beta-Ga2O3, C-N pair (CO–NO), charge +1, at a 3-fold site of O, C1 symmetry, local vibrational mode: the highest of 2, mainly a stretch of N-C / RPBE at r2SCAN's lattice (remark: its lab check passed, but had no case like this) / wave number within the harmonic approximation 1452 cm⁻¹
periclase (MgO), N-Ti pair (NO–TiMg), charge +2, spin 1/2, about C2v symmetry, nucleus: O with 6 Mg at 2.09 to 2.16 Å, 2.91 Å from the atom with the most spin, mean of 2 alike / PBEsol on HSE06 geometries / ¹⁷O isotropic hyperfine coupling constant -6.31 MHz / anisotropic part b of the ¹⁷O hyperfine interaction (A∥ = a_iso + 2b) -12.4 MHz / quadrupolar coupling constant χ of oxygen-17 -1.38 MHz / net spin within the atom's Voronoi cell 0.078 electrons
(2×1)-reconstructed Si(100) surface with each dimer atom capped by one F, O atom (in CO2; bonded to C) of reacted CO2 (inserted into a surface Si-Si bond), adsorbate coverage of 0.85 per nm² / HSE06 ΔSCF on r2SCAN+rVV10 geometries (remark: not checked against measurements; other products may be lower; less sure, as electrons probably drifted into a level that the hole pulls down) / O 1s BE shift (reference: O attached to C in CO2 vapor) -4.13 eV
α-quartz SiO2 (#154), Cd atom occupying a Si lattice site (CdSi), charge +2, spin 2, about C2 symmetry, nucleus: O with 2 Si at 1.59 to 1.64 Å, 2.48 Å from the atom with the most spin, mean of 2 alike / hybrid DFT (HSE06) (remark: a lower, rearranged state exists; the ground state is unsure) / p-projected spin magnetization within the atom's PAW sphere 0.059 electrons
OH⁻-mediated Ge–Si bond scission in the SiGe model cluster Ge(SiH3)(OH)2-SiH3 in water, 6 additional explicit water molecules, 1 M etchant, associative mechanism / ωB97M-V/C-PCM//B3LYP-D4 (remark: this method missed its lab check) / Gibbs free energy of the product complex relative to the separated reactants at 25 °C -31.9 kJ mol⁻¹
reaction 1/14 Mo5Si3(s) + SiH2I2(g) → 5/14 MoSi2(s) + 1/2 SiI4(g) + H2(g) / rev-vdW-DF2 (remark: not checked against measurements) / electronic energy of reaction -0.38 eV / free energy change of the reaction at 200 °C, 1 bar of each gas -0.55 eV / free energy change of the reaction at 300 °C, 1 bar of each gas -0.57 eV / free energy change of the reaction at 400 °C, 1 bar of each gas -0.60 eV
monoclinic HfO2, F-In pair (FO–InHf), charge -1, spin 1/2, on the O site with 3 Hf at a mean 2.08 Å, about C1 symmetry, nucleus: O with 3 Hf at 2.10 to 2.16 Å and 1 In at 2.33 Å, 2.33 Å from the atom with the most spin / PBEsol on HSE06 geometries (remark: this charge is never the stable one) / ¹⁷O isotropic hyperfine coupling constant -95.5 MHz / anisotropic part b of the ¹⁷O hyperfine interaction (A∥ = a_iso + 2b) -5.74 MHz / quadrupolar coupling constant χ of oxygen-17 -0.66 MHz / net spin within the atom's Voronoi cell 0.067 electrons
wurtzite ZnO with 8.33% of the anions replaced by Se, Zn48O44Se4 cell relaxed to zero stress, spatially uniform P reversal passing through the layered hexagonal configuration / DFT (r2SCAN) (remark: not checked against measurements) / activation barrier for ferroelectric switching 180.3 meV per formula unit / relative energy of the reversed state (initial state = 0, dopants not redistributed) 0.0 meV per formula unit / P_s = ΔP/2 along the c axis 81.3 μC cm⁻²
bcc Nb, Cr-vacancy pair (CrNb–VNb), at the energy minimum of the migration path / RPBE / local moment of the impurity atom 0.0 μB / change in total magnetic moment due to the defect 0.0 μB
adsorbate-free TiN(100), one impact of a neutral 5 eV Cl atom, perpendicular impact aimed 1.08 Å off the topmost N and 1.12 Å off Ti 0.2 Å under the top, slab held at 0 K, depths counted downward from the highest host atom, negative above it / r2SCAN molecular dynamics (remark: one trajectory, not a mean) / projectile kinetic energy E_k at time 1.3 fs 7.83 eV / projectile kinetic energy E_k at time 10.8 fs 8.19 eV / projectile kinetic energy E_k at time 20.3 fs 7.55 eV / projectile kinetic energy E_k at time 34.3 fs 1.02 eV / projectile kinetic energy E_k at time 58.7 fs 2.14 eV / projectile kinetic energy E_k at time 75.8 fs 2.86 eV
interstitial oxygen near the interface between amorphous HfO2 and the underlying amorphous In2O3, at a depth of 1.4 Å in amorphous In2O3 from interface 1, bonded to 2 In + 1 O for q = +2 and to 4 In for q = -2 / DFT (r2SCAN) (remark: one site in one model; a metastable level in HSE06; the glass itself may hold the carrier; includes a wider rearrangement of the stack; the defect moves or rebonds away from this site; not converged with the cell's size; its depth differs with its charge; the same calculation in HSE06 missed its lab check) / (+2/+1) charge transition level above the VBM of amorphous In2O3 0.50 eV
amorphous Si-O-C network in which 9% of the atoms are C and none are H (model stoichiometry Si42C10O64), reaction Si-C + H2S → Si-SH + H-C of one molecule with one Si-C bond, scissile bond 1.94 Å, one site picked for a low-lying TS, Si reaction center bound to 3 O and 1 C, departing C bound to 4 Si at 106°, 110° and 114° from the scissile bond / rev-vdW-DF2 on r2SCAN+rVV10 geometries (remark: barely checked against measurements; the glass is a bond-switching model; probably about 0.2 eV too low, to judge by coupled cluster on molecules) / transition-state energy relative to the gas-phase molecule and pristine glass 1.79 eV / activation energy E_a from the lowest-energy pre-reaction state at the bond 2.28 eV